{"formula": "an O vacancy with added S near the interface of amorphous Al2O3 on amorphous InGa3Zn2O8", "case": "0.7 Å into the amorphous Al2O3 from interface 1", "xc": "r²SCAN", "remark": "one site in one model; one charge is only metastable; the defect moves or rebonds away from this site; includes a wider rearrangement of the stack; an unsure charge correction; its depth differs with its charge; the same calculation in HSE06 missed its lab check", "ε(+4/+3) − E_VBM, a-InGa3Zn2O8 [eV]": 0.17}
{"formula": "S-decorated O vacancy near the interface of amorphous HfO2 on amorphous InGa3Zn2O8", "case": "0.7 Å deep in a-InGa3Zn2O8, measured from interface 1", "xc": "TASK", "remark": "one site in one model; a metastable level in HSE06; includes a wider rearrangement of the stack; the same calculation in HSE06 missed its lab check", "ε(+5/+4) − E_VBM, a-InGa3Zn2O8 [eV]": 1.56}